{"formula": "CrSnO₄", "sg": "I4̄m2, no. 119", "xc": "r2SCAN+U", "volume [A^3/atom]": 12.1}
{"formula": "Ba₂Rh₂Sn₂N", "sg": "C2/m, no. 12", "xc": "r²SCAN", "lightness (L*)": 71, "redness (a*)": 3, "yellowness (b*)": 4, "C* (CIELAB color)": 5}
{"formula": "CrTi2V3(PO4)6", "sg": "P1", "xc": "r2SCAN+U", "m_h* at 12° from [011̄] [m_0]": 20}
{"formula": "K₃SiSe₃", "sg": "C2/m, no. 12", "xc": "r2SCAN+rVV10", "E above hull [meV per atom]": 0.0, "atomization energy per atom [eV per atom]": 3.48, "ρ [g/cm3]": 3.02}
{"formula": "MgCrF5", "sg": "P212121", "xc": "r2SCAN+U", "effective electron mass in the c direction [m_0]": 6.9, "a-axis electron effective mass [m_0]": 7.9, "electron effective mass along b [m_0]": 29}
{"formula": "Li₃Tl₃PtO₈", "sg": "R3̄m, no. 166", "xc": "r²SCAN", "ab-plane effective electron mass [m_0]": 0.63, "effective electron mass in the c direction [m_0]": 0.49}
{"formula": "TiSi", "sg": "Cmcm, no. 63", "xc": "r²SCAN", "mean net atomic charge of Ti from Bader analysis [e]": 1.25, "mean net atomic charge of Si from Bader analysis [e]": -1.25}
{"formula": "La₂CoNi₃Si₄", "sg": "P4̄m2, no. 115", "xc": "r²SCAN", "mean net atomic charge of La from Bader analysis [e]": 1.53, "mean net atomic charge of Co from Bader analysis [e]": -0.38, "mean net atomic charge of Ni from Bader analysis [e]": -0.52, "mean net atomic charge of Si from Bader analysis [e]": -0.28}
{"formula": "K₂CdCr₂O₈·2H₂O", "sg": "P1̄, no. 2", "xc": "r²SCAN", "mean net atomic charge of K from Bader analysis [e]": 0.89, "mean net atomic charge of Cd from Bader analysis [e]": 1.45, "mean net atomic charge of Cr from Bader analysis [e]": 2.19, "mean net atomic charge of O from Bader analysis [e]": -1.02, "mean net atomic charge of H from Bader analysis [e]": 0.64}
{"formula": "RbSc(SeO₃)₂", "sg": "P6₃mc, no. 186", "xc": "r²SCAN", "bulk modulus B_0 [GPa]": 39}
{"formula": "Y₃NiPt₂In₃", "sg": "P6̄2m, no. 189", "xc": "r²SCAN", "intraband plasma frequency [eV]": 3.92, "root mean square (RMS) electron velocity on the Fermi surface [×10⁵ m/s]": 3.81, "electrical resistivity times electron MFP [×10⁻¹⁶ Ω m²]": 14.8, "min. plasma freq. [eV]": 3.05, "maximum Drude plasma frequency [eV]": 5.24, "figure of merit ρλ along the optimal transport axis [×10⁻¹⁶ Ω m²]": 9.36}
{"formula": "Li2AuPS4", "sg": "I-4", "xc": "HSE06", "computed band gap [eV]": 3.07}
{"formula": "C17H13CuN3O6", "sg": "C2", "xc": "r2SCAN+rVV10", "11 component of the elastic stiffness tensor in Voigt notation [GPa]": 22.8, "12 component of the elastic stiffness tensor in Voigt notation [GPa]": 11.0, "13 component of the elastic stiffness tensor in Voigt notation [GPa]": 13.7, "22 component of the elastic stiffness tensor in Voigt notation [GPa]": 141, "23 component of the elastic stiffness tensor in Voigt notation [GPa]": 14.1, "33 component of the elastic stiffness tensor in Voigt notation [GPa]": 27.3}
{"formula": "PdAl", "sg": "P2₁3, no. 198", "xc": "r²SCAN", "wavelength of the dip in R(λ) [nm]": 520, "reflectivity at the dip wavelength [%]": 37}
{"formula": "orthorhombic LaScO₃", "xc": "r²SCAN", "effective mass of holes in the a direction [m_0]": 1.7, "m_h* along b [m_0]": 2.6, "hole effective mass along c [m_0]": 3.7}
{"formula": "HfTi3Ru4", "sg": "Pmmm", "xc": "r²SCAN", "resistivity–mean free path product along the worst axis [×10⁻¹⁶ Ω m²]": 18.1}
{"formula": "VF3", "sg": "C2/c", "xc": "r2SCAN+U", "valence band edge splitting ΔE_v between spin channels [eV]": 3.79, "energy of the other spin channel's band edge above the conduction band minimum [eV]": 1.21}
{"formula": "Cr4InGaC2", "sg": "P-6m2", "xc": "r²SCAN", "shear elastic modulus [GPa]": 86.9, "tensile modulus [GPa]": 210, "Poisson's ratio ν": 0.21, "ρ [g/cm3]": 6.82, "modulus of hydrostatic compression [GPa]": 121, "universal anisotropy factor A_U": 0.02}
{"formula": "Zr6RuSb2", "sg": "P-62m", "xc": "r²SCAN", "principal EFG component V_zz at the Ru site [×10²¹ V/m²]": 16.8, "electric field gradient asymmetry η at the ruthenium nucleus": 0.00, "magnitude of the Ru quadrupole coupling constant [MHz]": 187, "highest ν_NQR(Ru) [MHz]": 56.0, "principal EFG component V_zz at the Sb site [×10²¹ V/m²]": 0.35, "electric field gradient asymmetry η at the antimony nucleus": 0.00}
{"formula": "CaAu6Zn4", "sg": "P-6m2", "xc": "r²SCAN", "volume-normalized absorption cross section of a small nanosphere in water (400–700 nm) [μm²/μm³]": 23, "volume-normalized absorption cross section of a small nanosphere in water (700–1350 nm) [μm²/μm³]": 2.2}
{"formula": "Eu3Ni6Si2", "sg": "Im-3m", "xc": "r²SCAN", "minimum nickel–silicon bond distance d_min [Å]": 2.42, "minimum europium–nickel bond distance d_min [Å]": 2.87}
{"formula": "KCu₂InCl₆", "sg": "R3̄, no. 148", "xc": "r2SCAN + spin-orbit coupling", "valence-band spin splitting [meV]": 0.00, "k-linear spin-splitting coefficient of the valence band [eV Å]": 0.00, "energy separation of the spin-split conduction bands [meV]": 0.00, "coefficient α of the linear-in-k spin splitting in the conduction band [eV Å]": 0.00}
{"formula": "BaAuZn₂Ga", "sg": "I4mm, no. 107", "xc": "r²SCAN", "resistivity–mean free path product along the worst axis [×10⁻¹⁶ Ω m²]": 23.9}
{"formula": "BaPt₂Sb₂", "sg": "P4/nmm, no. 129", "xc": "r²SCAN", "electron occupation of the 5p subshell per antimony atom": 3.6, "E_F-referenced center of mass of the occupied Sb 5p partial DOS [eV]": -3.69}